Calculated properties

CsPdCl3 (0 1 0) (Ibam, #72), 13.6 Å thick layer by HSE12+SOC => E_vac − E_CBM 3.32 eV
HfSnGe2O8 (Cmmm), N substituting for O (next to 2 Ge and 1 Hf), 1 in 32 by HSE06 => a 6.477 Å, lattice constant b 6.612 Å, c-axis length 6.078 Å, mean dopant-site bond length (CN = 3) 2.044 Å, relative change in volume per atom 0.600 %
rhombohedral nickel carbide, Si(C), site fraction 1/8 by r²SCAN+rVV10 => substitution energy E_sub 0.79 eV
Hf3PTe3 (0 1 0) (P21/m, #11), 5.7 Å thick layer by r²SCAN => average nearest-neighbour interatomic distance 2.620 Å, separation of the film's two opposite outermost atomic planes 4.857 Å, minimum nearest-neighbour distance 2.417 Å
Ba2CdZnO2S2 (P3m1), (11-20) surface, 10.2 Å film by HSE06 => γ_surf 0.46 J/m²
MgTl2ZnF6 (P4/mmm, #123) by r²SCAN+SOC => formation energy per atom -2.67 eV atom⁻¹
Ta3MoIr8Co4 (Cm, #8) by r²SCAN => mass per unit volume 18.12 g/cm^3, average nearest-neighbour interatomic distance 2.612 Å, a 10.85 Å, lattice constant b 8.700 Å, c-axis length 5.395 Å, interaxial angle β in the conventional cell 119.8 deg
L21 TiNi2Sn (1 1 0), 6.4 Å thick layer by r²SCAN => electronic DOS in a window of about ±0.2 eV centered on the Fermi energy 0.904 states/eV per atom